Calculated properties

Crystal  Space group  Functional  Magnetic moment [μB per atom]
orthorhombic Zr6Cu5Ga  Immm, #71  r2SCAN meta-GGA  0.3